DFT (r2SCAN) predicts that In4Zn2Ca3 (C2/m, No. 12) has a density of states at the Fermi level of 0.30 per eV per atom.
DFT (r2SCAN) predicts that Ir4Rh (R-3m, No. 166) has a modulus of rigidity of 224 GPa, a modulus of elasticity of 556 GPa, a Poisson ratio of 0.24, a density ρ of 20.5 g/cc, an inverse volume compressibility of 360 GPa and an AU of 0.20.
DFT (r2SCAN) predicts that OsScSr2O6 (P21/c, No. 14) has a site-averaged Os spin moment (incl. induced contributions) of 2.83 μ_B.
DFT (r2SCAN) predicts that AgThPO (P4/nmm, No. 129) has an in-plane electron effective mass m*ab of 0.15 mₑ and an electron mass parallel to the c-axis of 0.89 mₑ.
r2SCAN+U predicts that UBaO3 (Imma, No. 74) has an energy separation to the next valence band of the same spin of 0.10 eV.
hybrid DFT (HSE06) predicts that Sr2InO3Br (P4/nmm) has a theoretical E_gap of 3.6 eV.
r2SCAN shifted to the HSE06 gap with spin–orbit coupling predicts that Rb3At2Br (Immm) has a refractive index n (λ → ∞) of 1.75, a high-frequency dielectric constant of 3.07, an index of refraction at 589 nm of 1.81, a long-wavelength Δn of 0.004, a Δn(589 nm) of 0.005 and a V-number of 18.
r2SCAN+rVV10 predicts that BiAgCeS4 (Imma, No. 74) has a ΔEf of -1.0 eV/atom.